Relaxed structures from a DFT study of these cases:
- C on O's site with added H near the interface of amorphous HfO2 on amorphous In3GaZn2O8
- C on O's site near the interface of amorphous HfO2 on amorphous In3GaZn2O8

They can include metastable forms and reference structures, such as a clean host or a free molecule. Learned potentials proposed many of the starting structures, and made any amorphous part.

A periodic cell (CGa10Hf40In30O159Zn20, charge +3, net moment 1 μB), relaxed in r2SCAN:
260
Lattice="11 0 0 0 11 0 0 0 26.6804" pbc="T T T"
In 1.756 9.257 0.29
O 4.375 5.723 0.361
O 5.107 10.982 0.524
Ga 0.845 4.089 0.753
O 3.497 8.249 0.764
O 10.531 5.404 0.918
In 9.631 1.835 0.959
Zn 5.1 1.863 1.073
O 0.439 7.782 1.14
O 6.999 5.294 1.443
Zn 6.933 7.39 1.44
O 7.46 9.65 1.492
O 8.882 7.35 1.587
In 9.649 9.415 1.813
O 0.588 2.619 1.906
O 0.741 10.205 1.928
In 1.884 0.957 2.044
O 1.954 5.028 2.028
In 4.884 9.499 1.991
In 3.684 6.487 2.142
Zn 7.247 0.403 2.282
In 8.895 5.277 2.317
O 3.588 2.155 2.386
Ga 0.762 6.458 2.417
O 9.263 0.428 2.509
O 6.413 2.257 2.531
Zn 5.941 4.115 2.509
O 9.147 3.213 2.729
O 5.418 7.6 2.78
O 3.172 10.414 2.974
Zn 3.037 3.762 3.297
O 2.147 7.306 3.351
O 4.592 5.005 3.525
O 5.849 10.686 3.563
O 10.545 5.894 3.674
In 1.595 9.236 3.737
Zn 4.342 0.886 3.781
Zn 7.816 2.37 3.917
In 10.985 3.431 3.921
O 10.325 9.113 3.892
O 0.763 1.308 4.215
O 7.923 5.677 4.191
In 10.041 0.15 4.554
In 5.836 6.623 4.656
In 9.306 7.398 4.665
O 1.865 3.796 4.854
O 8.097 0.692 4.984
O 7.349 8.112 4.957
O 3.667 1.49 5.429
In 6.718 9.975 5.359
O 7.113 3.09 5.582
O 9.813 3.691 5.613
O 3.937 6.953 5.742
Ga 8.116 4.679 5.777
O 1.925 9.244 5.797
In 1.672 1.591 6.135
In 2.663 5.312 6.077
O 6.337 5.467 6.296
O 4.799 9.793 6.378
Zn 5.481 3.547 6.518
O 9.977 8.15 6.491
Ga 3.455 8.522 6.537
O 10.833 0.241 6.55
Ga 4.334 0.529 6.864
In 7.671 1.505 6.97
Zn 0.392 9.371 6.96
O 3.822 4.063 7.225
O 1.011 5.707 7.226
O 8.875 5.522 7.298
O 7.488 10.447 7.251
O 5.623 1.655 7.489
In 10.597 4.147 7.586
O 2.759 0.548 7.799
Ga 9.175 7.268 7.828
O 0.937 2.501 7.931
O 9.15 2.41 8.056
Zn 6.676 6.063 8.076
O 2.954 8.212 8.366
In 10.464 0.775 8.568
O 6.573 4.098 8.638
Zn 1.383 6.875 8.682
O 7.592 7.7 8.661
O 0.567 9.816 8.927
In 7.011 9.744 9.108
In 4.575 4.437 9.151
O 10.433 7.226 9.211
Zn 2.215 2.232 9.356
In 2.706 10.135 9.361
Zn 5.449 1.403 9.527
O 4.925 10.473 9.551
In 8.188 3.381 9.724
O 10.168 4.437 9.709
O 2.883 5.507 9.658
O 5.442 6.429 9.656
O 9.025 10.211 9.736
O 7.315 1.355 9.856
O 4.064 2.634 10.019
Ga 10.318 8.928 10.147
In 3.745 7.365 10.31
O 10.479 1.366 10.542
O 2.291 0.678 10.679
Ga 9.726 6.004 10.68
O 1.5 7.274 10.79
O 7.942 5.344 10.996
In 6.884 7.102 11.116
O 6.491 9.101 11.122
O 9.074 7.722 11.235
O 1.746 3.183 11.311
In 1.664 5.217 11.294
In 8.592 0.698 11.352
O 3.341 9.125 11.366
Ga 4.978 10.1 11.548
Zn 0.763 0.314 11.771
O 8.631 2.891 11.819
O 10.993 9.521 11.848
In 10.712 3.034 11.938
In 3.478 1.967 12.017
O 5.237 0.818 12.165
O 10.692 5.277 12.169
O 5.029 6.768 12.435
Zn 7.601 4.348 12.593
In 1.5 8.229 12.629
O 4.739 3.693 12.826
O 10.704 1.238 13.139
In 9.196 8.699 13.074
O 8.226 10.615 13.083
O 2.338 6.011 13.209
Ga 4.133 5.41 13.3
C 6.022 3.604 13.52
O 2.442 0.91 13.564
O 6.564 2.42 13.59
O 5.074 9.846 13.604
O 7.572 7.529 13.741
O 10.799 7.528 13.806
Zn 5.715 8.049 13.857
O 0.783 3.656 13.97
Hf 6.155 0.506 14.266
Hf 0.192 5.574 14.262
Zn 3.274 10.323 14.334
O 2.413 8.546 14.466
Zn 9.515 0.495 14.579
Hf 0.964 1.791 14.772
O 9.387 5.214 15.096
O 4.154 5.314 15.144
O 4.895 1.87 15.325
Zn 7.888 6.593 15.366
O 0.277 10.779 15.398
O 7.838 0.371 15.466
O 10.118 2.21 15.611
Hf 3.113 7.079 15.612
O 4.937 7.925 15.669
Hf 5.514 3.849 15.932
O 1.304 6.04 15.928
O 5.6 10.672 16.16
O 2.235 2.203 16.29
O 2.889 10.542 16.272
O 6.683 5.437 16.377
O 7.298 2.83 16.453
Hf 9.158 3.701 16.485
Hf 1.122 9.746 16.83
Hf 4.12 0.969 16.973
O 7.638 7.897 16.963
Hf 5.801 8.928 17.204
Hf 7.697 0.943 17.36
O 2.474 7.871 17.386
O 10.702 8.172 17.4
O 4.3 3.504 17.454
O 0.11 4.189 17.513
O 9.432 10.718 17.721
Hf 2.011 3.304 17.916
Hf 0.788 6.47 17.914
O 8.704 4.854 18.078
O 9.15 2.175 18.244
O 5.843 1.275 18.32
Hf 7.039 6.028 18.328
Hf 8.961 8.804 18.367
O 5.27 7.415 18.459
O 4.433 9.959 18.505
O 7.162 10.023 18.496
O 1.17 10.722 18.536
O 3.253 1.809 18.738
O 2.177 5.172 18.812
O 0.788 2.21 19.134
O 5.983 4.737 19.247
Hf 10.388 0.623 19.305
Hf 10.057 3.752 19.438
Hf 5.143 2.985 19.494
O 8.275 7.22 19.506
Hf 3.626 8.19 19.478
O 10.664 5.887 19.56
O 1.477 7.685 19.735
O 9.984 9.459 20.006
Hf 5.855 10.753 20.062
Hf 2.417 0.699 20.218
O 6.757 2.392 20.509
O 8.618 4.544 20.634
O 9.734 2.022 20.724
O 3.61 6.603 20.735
O 4.452 1.048 20.779
Hf 1.52 5.764 20.776
O 2.638 9.727 20.767
O 5.018 9.079 20.913
O 0.53 0.216 21.06
O 0.42 4.023 21.09
O 4.237 3.717 21.164
Hf 9.255 6.357 21.173
Hf 0.638 9.075 21.245
O 7.321 10.636 21.362
O 2.228 1.96 21.793
O 0.094 6.99 21.901
Hf 7.509 3.446 21.969
O 8.012 7.624 22.116
Hf 0.212 2.166 22.166
Hf 4.418 5.51 22.29
O 6.423 5.179 22.382
O 2.258 5.632 22.625
Hf 4.126 2.166 22.701
Hf 3.873 9.137 22.659
Hf 8.183 9.539 22.698
O 10.201 9.399 22.82
O 1.94 8.571 22.853
O 8.874 5.354 23.05
O 4.161 0.039 23.144
O 6.193 2.359 23.238
O 8.934 2.607 23.269
O 4.804 7.382 23.297
O 4.048 4.058 23.662
O 0.569 0.694 23.755
Hf 7.273 6.578 23.828
O 0.445 3.28 23.853
Hf 1.363 6.886 23.912
O 7.268 8.643 24.293
O 8.61 10.93 24.265
O 3.214 1.847 24.591
Hf 9.725 4.231 24.573
Hf 7.516 1.711 24.692
Hf 10.496 10.254 24.732
O 6.13 0.196 24.923
O 10.939 5.916 24.934
O 3.745 9.194 24.888
O 5.764 5.795 25.008
O 2.813 6.316 25.115
Hf 4.127 0.125 25.294
Hf 1.175 1.898 25.304
O 0.592 8.513 25.271
O 8.034 3.522 25.474
O 8.436 6.243 25.485
Hf 3.871 4.304 25.636
Hf 4.508 7.381 25.638
Hf 7.276 9.904 26.105
O 10.85 0.56 26.236
O 10.591 3.127 26.209
O 9.29 9.156 26.229
O 5.316 3.119 26.333
O 2.172 3.515 26.3
Zn 6.753 4.671 26.328
Hf 10.042 7.133 26.382
O 2.398 0.314 26.531
O 6.059 8.288 26.593
O 7.926 0.973 26.653

A periodic cell (CGa10Hf40In30O159Zn20, charge +3, net moment 1 μB), relaxed in r2SCAN:
260
Lattice="11 0 0 0 11 0 0 0 26.6804" pbc="T T T"
In 1.744 9.245 0.305
O 4.365 5.706 0.352
O 5.117 10.95 0.5
O 3.485 8.23 0.746
Ga 0.832 4.074 0.755
O 10.501 5.372 0.885
In 9.613 1.817 0.961
Zn 5.097 1.828 1.067
O 0.418 7.757 1.125
O 7 5.264 1.427
Zn 6.914 7.363 1.451
O 7.456 9.647 1.495
O 8.861 7.315 1.556
In 9.641 9.369 1.807
O 0.57 2.605 1.904
O 0.729 10.177 1.94
O 1.936 5.017 2.018
In 4.87 9.474 1.979
In 1.859 0.942 2.066
In 3.673 6.465 2.134
In 8.886 5.248 2.321
Zn 7.255 0.375 2.353
O 3.572 2.146 2.376
Ga 0.756 6.449 2.416
O 9.269 0.386 2.48
O 6.4 2.225 2.535
Zn 5.927 4.084 2.477
O 9.135 3.185 2.742
O 5.399 7.575 2.773
O 3.155 10.395 2.958
Zn 3.037 3.75 3.318
O 2.141 7.304 3.321
O 4.598 4.984 3.497
O 5.812 10.656 3.556
O 10.529 5.877 3.654
Zn 4.326 0.879 3.763
In 1.595 9.217 3.761
Zn 7.77 2.423 3.949
In 10.993 3.42 3.937
O 10.31 9.062 3.898
O 0.731 1.286 4.2
O 7.912 5.615 4.216
In 10.002 0.113 4.51
In 5.811 6.561 4.653
In 9.278 7.354 4.672
O 8.049 0.667 4.905
O 1.87 3.828 4.855
O 7.321 8.068 4.879
In 6.683 9.911 5.332
O 3.578 1.415 5.403
O 7.087 3.085 5.65
O 9.824 3.697 5.618
O 3.915 6.894 5.729
Ga 8.106 4.653 5.835
O 1.922 9.174 5.82
In 1.606 1.411 6.142
In 2.668 5.253 6.177
O 6.34 5.479 6.342
O 4.788 9.725 6.361
O 10.788 0.098 6.485
O 9.916 7.991 6.536
Ga 3.452 8.441 6.582
Ga 4.295 0.46 6.806
Zn 5.513 3.571 6.813
In 7.663 1.415 6.902
Zn 0.352 9.205 6.947
O 7.544 10.351 7.183
O 5.613 1.56 7.404
O 8.83 5.37 7.431
O 1.055 5.633 7.384
O 3.825 4.171 7.471
In 10.637 4.064 7.591
O 2.763 0.451 7.799
O 0.906 2.369 7.887
Ga 9.123 7.137 7.91
O 9.14 2.32 7.996
Zn 6.473 6.064 8.131
O 3.03 8.123 8.411
In 10.396 0.595 8.508
O 6.379 4.051 8.718
O 7.531 7.652 8.721
O 0.595 9.763 8.848
Zn 1.409 6.691 8.95
In 7.078 9.796 9.1
O 10.403 7.099 9.249
Zn 2.197 2.086 9.307
Zn 5.454 1.326 9.411
In 2.7 10.026 9.367
In 8.126 3.363 9.544
In 4.404 4.464 9.495
O 4.928 10.388 9.636
O 7.324 1.088 9.657
O 10.18 4.294 9.716
O 9.142 10.033 9.723
O 5.358 6.429 9.752
O 4.056 2.478 9.904
O 2.732 5.627 10.158
Ga 10.571 8.827 10.251
O 10.492 1.226 10.449
In 3.72 7.445 10.488
O 2.349 0.54 10.702
Ga 9.873 5.96 10.707
O 1.352 7.856 10.703
O 8.034 5.369 10.768
In 7.029 7.196 10.954
In 8.601 0.573 11.237
O 1.742 3.04 11.15
O 6.699 9.229 11.197
O 9.177 7.66 11.383
In 10.686 3.067 11.478
O 8.544 2.766 11.564
Ga 5.133 10.16 11.62
O 3.539 9.113 11.673
Zn 0.804 0.386 11.8
In 3.563 1.957 11.936
O 10.898 9.678 12.029
In 2.183 4.844 12.055
O 5.427 0.949 12.233
O 4.183 4.088 12.18
O 10.841 5.214 12.173
Zn 7.922 4.378 12.346
O 5.485 6.853 12.535
In 1.484 8.363 12.732
O 10.811 1.539 13.039
O 8.229 10.826 13.135
In 9.219 8.798 13.155
Ga 5.125 5.212 13.258
O 2.353 6.461 13.443
O 2.547 0.97 13.54
O 5.247 9.98 13.715
O 1.34 3.89 13.923
C 6.893 4.183 13.911
O 10.817 7.588 13.89
Zn 5.929 8.162 13.956
O 6.675 2.865 14.09
Hf 6.315 0.67 14.242
Hf 0.269 5.674 14.253
O 7.782 7.877 14.272
Zn 3.375 10.367 14.3
Zn 9.615 0.743 14.482
Hf 1.095 2.02 14.62
O 2.257 8.747 14.697
O 4.376 5.254 15.014
O 7.088 4.832 15.088
O 9.643 5.279 15.219
O 4.809 1.851 15.312
O 0.312 10.956 15.344
O 10.225 2.526 15.401
Hf 3.116 6.99 15.394
O 7.966 0.715 15.467
Zn 8.2 6.595 15.623
O 4.89 7.957 15.655
Hf 5.468 3.649 15.919
O 1.408 5.963 15.999
O 5.841 10.821 16.25
O 2.225 2.219 16.307
O 3.006 10.575 16.263
Hf 9.134 3.726 16.523
Hf 1.192 9.774 16.614
O 7.155 2.893 16.812
Hf 4.122 0.963 17.052
O 7.516 7.91 17.12
Hf 5.739 8.983 17.17
O 10.686 8.221 17.338
Hf 7.617 0.947 17.4
O 8.216 5.38 17.421
O 2.503 7.835 17.376
O 4.292 3.546 17.483
O 10.953 4.217 17.603
O 9.366 10.766 17.711
Hf 2.003 3.326 17.904
Hf 0.818 6.564 17.885
O 9.197 2.258 18.207
O 5.778 1.257 18.42
Hf 8.97 8.866 18.352
O 1.168 10.746 18.415
O 5.241 7.47 18.478
O 4.389 10.003 18.478
Hf 6.964 6.278 18.63
O 7.138 10.037 18.565
O 3.242 1.861 18.751
O 2.119 5.162 18.834
Hf 10.433 0.618 19.235
O 0.826 2.239 19.17
O 5.923 4.811 19.282
Hf 3.535 8.23 19.423
Hf 5.158 3.023 19.504
Hf 10.172 3.725 19.529
O 10.643 5.895 19.552
O 8.317 7.334 19.647
O 1.431 7.712 19.726
O 10.005 9.525 19.962
Hf 5.848 10.752 20.096
Hf 2.42 0.727 20.217
O 8.545 4.589 20.419
O 6.777 2.439 20.5
O 9.753 2.017 20.719
O 3.571 6.637 20.705
O 2.619 9.74 20.736
O 4.437 1.066 20.797
Hf 1.518 5.798 20.764
O 4.995 9.077 20.89
O 0.539 0.223 21.033
O 4.207 3.717 21.158
O 0.39 4.045 21.16
Hf 9.297 6.319 21.202
Hf 0.625 9.104 21.247
O 7.281 10.642 21.432
O 2.216 1.961 21.811
O 0.102 6.998 21.911
Hf 7.557 3.472 21.956
Hf 0.199 2.119 22.207
O 8.075 7.591 22.175
O 6.419 5.187 22.348
Hf 4.401 5.508 22.254
O 2.263 5.635 22.611
Hf 3.877 9.124 22.642
Hf 4.13 2.17 22.699
Hf 8.164 9.523 22.729
O 1.94 8.577 22.836
O 10.196 9.411 22.809
O 8.862 5.226 22.962
O 4.147 0.03 23.135
O 6.222 2.385 23.199
O 8.971 2.562 23.257
O 4.805 7.362 23.272
O 4.06 4.066 23.651
O 0.569 0.669 23.761
Hf 7.252 6.554 23.817
O 0.465 3.256 23.869
Hf 1.373 6.888 23.908
O 7.218 8.622 24.299
O 8.605 10.899 24.277
O 3.222 1.848 24.594
Hf 9.736 4.205 24.576
Hf 7.522 1.694 24.663
Hf 10.491 10.228 24.745
O 6.123 0.2 24.901
O 10.941 5.9 24.899
O 3.757 9.175 24.868
O 5.763 5.785 25.012
O 2.814 6.303 25.108
Hf 4.121 0.108 25.279
Hf 1.18 1.872 25.32
O 0.59 8.494 25.267
O 8.021 3.51 25.436
O 8.462 6.195 25.41
Hf 3.856 4.291 25.628
Hf 4.51 7.37 25.637
Hf 7.254 9.907 26.118
O 10.85 0.528 26.243
O 10.577 3.091 26.202
O 9.269 9.123 26.215
O 5.299 3.111 26.344
O 2.157 3.503 26.298
Zn 6.736 4.632 26.32
Hf 10.034 7.106 26.366
O 2.397 0.294 26.522
O 7.922 0.97 26.627
O 6.048 8.275 26.61

A periodic cell (CGa10Hf40In30O159Zn20, charge +4), relaxed in r2SCAN:
260
Lattice="11 0 0 0 11 0 0 0 26.6804" pbc="T T T"
In 1.729 9.255 0.293
O 4.365 5.723 0.362
O 5.083 10.989 0.512
Ga 0.833 4.088 0.748
O 3.474 8.249 0.745
In 9.617 1.841 0.945
O 10.504 5.394 0.908
Zn 5.046 1.868 1.05
O 0.411 7.78 1.139
O 6.975 5.302 1.425
Zn 6.903 7.396 1.443
O 7.429 9.647 1.483
O 8.855 7.343 1.594
In 9.615 9.404 1.793
O 0.555 2.626 1.909
O 0.698 10.209 1.921
In 1.845 0.962 2.019
O 1.927 5.038 2.016
In 4.843 9.501 1.97
In 3.642 6.495 2.129
Zn 7.214 0.425 2.234
In 8.859 5.267 2.308
O 3.538 2.177 2.362
Zn 5.877 4.127 2.446
Ga 0.725 6.453 2.417
O 9.232 0.418 2.466
O 6.363 2.269 2.496
O 9.108 3.209 2.725
O 5.376 7.607 2.771
O 3.124 10.419 2.951
Zn 2.993 3.773 3.308
O 2.105 7.317 3.34
O 4.558 5.01 3.501
O 5.79 10.709 3.517
Zn 4.291 0.912 3.738
O 10.502 5.877 3.666
In 1.546 9.242 3.719
Zn 7.725 2.435 3.893
In 10.939 3.442 3.929
O 10.271 9.098 3.891
O 0.674 1.318 4.215
O 7.872 5.654 4.205
In 9.959 0.145 4.494
In 5.768 6.59 4.637
In 9.236 7.385 4.627
O 1.815 3.837 4.848
O 8.008 0.704 4.882
O 7.279 8.086 4.933
In 6.649 9.952 5.277
O 3.525 1.477 5.369
O 6.999 3.119 5.585
O 9.736 3.678 5.613
O 3.86 6.927 5.719
Ga 8.038 4.674 5.803
O 1.85 9.253 5.788
In 1.542 1.456 6.138
In 2.596 5.293 6.125
O 6.264 5.492 6.328
O 4.745 9.773 6.328
O 10.697 0.14 6.506
O 9.866 8.008 6.512
Ga 3.388 8.503 6.492
Ga 4.247 0.511 6.746
Zn 5.422 3.602 6.725
In 7.609 1.483 6.83
Zn 0.273 9.258 6.918
O 7.485 10.423 7.152
O 0.942 5.604 7.307
O 5.561 1.602 7.387
O 3.746 4.186 7.419
O 8.734 5.377 7.423
In 10.525 4.047 7.582
O 2.722 0.52 7.76
Ga 9.016 7.157 7.845
O 0.792 2.355 7.925
O 9.027 2.352 8.022
Zn 6.393 6.047 8.127
O 2.921 8.201 8.314
In 10.283 0.631 8.531
O 7.409 7.688 8.648
O 6.287 4.071 8.713
Zn 1.199 6.6 8.886
O 0.508 9.803 8.864
In 6.966 9.835 9.018
O 10.268 7.113 9.211
In 2.625 10.102 9.284
Zn 5.351 1.358 9.357
Zn 2.063 2.127 9.355
In 4.324 4.436 9.436
In 8.03 3.393 9.574
O 4.846 10.419 9.611
O 7.21 1.171 9.731
O 10.11 4.299 9.742
O 9.034 10.033 9.709
O 5.257 6.438 9.831
O 3.942 2.47 9.924
O 2.602 5.527 10.022
In 3.499 7.428 10.228
Ga 10.493 8.823 10.218
O 10.232 1.281 10.516
O 1.258 7.717 10.65
O 2.248 0.52 10.711
O 7.943 5.464 10.677
Ga 9.787 5.963 10.694
In 7.007 7.279 10.834
O 6.619 9.248 11.139
In 8.413 0.489 11.246
O 1.546 2.952 11.188
O 9.15 7.689 11.37
In 10.459 3.092 11.583
O 3.473 9.016 11.561
Ga 5.025 10.114 11.575
O 8.273 3.083 11.677
Zn 0.669 0.444 11.776
In 3.503 1.916 11.95
In 1.984 4.811 11.911
O 10.947 9.648 11.992
O 4.067 4.028 12.173
O 10.78 5.232 12.18
O 5.346 0.85 12.323
Zn 7.299 4.662 12.278
In 1.58 8.33 12.639
O 6.078 6.186 12.799
O 10.733 1.543 13.1
In 9.326 8.788 13.14
O 8.193 10.716 13.128
O 2.817 6.445 13.184
Ga 4.449 5.415 13.259
O 2.55 0.939 13.566
O 5.179 9.721 13.605
O 7.509 2.267 13.797
O 10.933 7.493 13.784
O 1.27 3.938 13.906
C 7.067 3.293 14.008
Zn 5.984 7.978 13.963
O 7.842 7.98 14.248
Hf 6.306 0.311 14.271
Hf 0.107 5.6 14.307
Zn 3.363 10.331 14.334
Zn 9.662 0.656 14.61
Hf 1.13 2.021 14.635
O 2.296 8.694 14.627
O 4.271 5.214 15.078
O 9.363 5.228 15.141
O 5.17 1.962 15.198
O 0.376 10.93 15.357
O 7.986 0.399 15.522
O 10.32 2.447 15.498
Zn 8.022 6.648 15.543
Hf 3.121 7.065 15.487
O 4.956 7.881 15.648
O 1.329 6.05 15.894
Hf 5.562 3.914 16.04
O 5.668 10.659 16.107
O 2.372 2.307 16.221
O 3 10.642 16.271
O 6.719 5.485 16.431
O 7.372 2.87 16.502
Hf 9.235 3.713 16.576
Hf 1.225 9.782 16.702
Hf 4.22 1.082 16.887
O 7.654 7.879 17.097
Hf 5.818 8.899 17.221
O 2.549 7.836 17.334
Hf 7.758 0.94 17.403
O 10.756 8.196 17.366
O 4.381 3.486 17.488
O 0.17 4.198 17.535
O 9.469 10.727 17.741
Hf 2.049 3.309 17.915
Hf 0.866 6.515 17.909
O 8.781 4.924 18.096
O 9.25 2.193 18.199
O 5.877 1.274 18.28
Hf 7.091 6.056 18.409
Hf 9.031 8.811 18.382
O 5.318 7.39 18.477
O 4.494 9.909 18.503
O 7.197 10.036 18.48
O 1.23 10.707 18.469
O 3.307 1.774 18.67
O 2.242 5.159 18.8
O 0.864 2.203 19.127
O 6.034 4.707 19.248
Hf 10.478 0.607 19.286
Hf 5.202 2.954 19.531
Hf 10.135 3.767 19.475
Hf 3.661 8.171 19.474
O 10.735 5.896 19.567
O 8.341 7.242 19.564
O 1.532 7.681 19.71
O 10.05 9.469 20.003
Hf 5.891 10.712 20.058
Hf 2.482 0.679 20.171
O 6.833 2.378 20.495
O 8.667 4.54 20.632
O 4.505 1.044 20.748
O 9.813 2.011 20.702
O 3.647 6.587 20.738
O 2.689 9.713 20.749
Hf 1.574 5.763 20.769
O 5.063 9.056 20.918
O 0.603 0.2 21.036
O 0.482 4.018 21.089
O 4.284 3.705 21.171
Hf 9.307 6.354 21.201
Hf 0.687 9.076 21.249
O 7.363 10.618 21.342
O 2.278 1.945 21.755
O 0.143 6.993 21.902
Hf 7.538 3.457 21.978
O 8.056 7.614 22.137
Hf 0.278 2.14 22.157
Hf 4.438 5.503 22.312
O 6.444 5.181 22.377
O 2.282 5.631 22.627
Hf 4.149 2.157 22.705
Hf 3.905 9.131 22.659
Hf 8.207 9.534 22.697
O 10.229 9.404 22.808
O 1.972 8.57 22.85
O 8.884 5.336 23.047
O 4.184 0.036 23.128
O 6.213 2.358 23.22
O 8.943 2.599 23.262
O 4.832 7.375 23.297
O 0.592 0.682 23.744
O 4.056 4.041 23.664
O 0.465 3.266 23.839
Hf 7.274 6.58 23.828
Hf 1.368 6.886 23.907
O 7.268 8.645 24.284
O 8.62 10.926 24.258
O 3.217 1.834 24.582
Hf 9.741 4.211 24.563
Hf 7.522 1.702 24.684
Hf 10.505 10.25 24.728
O 6.131 0.193 24.916
O 10.937 5.912 24.923
O 3.758 9.187 24.87
O 5.757 5.784 25.001
O 2.814 6.305 25.108
Hf 4.126 0.114 25.286
Hf 1.184 1.889 25.302
O 0.592 8.506 25.263
O 8.047 3.51 25.469
O 8.426 6.24 25.481
Hf 3.864 4.305 25.638
Hf 4.506 7.374 25.633
Hf 7.272 9.895 26.093
O 10.846 0.56 26.225
O 10.599 3.12 26.197
O 9.285 9.148 26.22
O 5.314 3.126 26.325
O 2.172 3.502 26.308
Zn 6.761 4.665 26.309
Hf 10.032 7.119 26.374
O 2.386 0.303 26.52
O 7.918 0.966 26.645
O 6.049 8.285 26.579
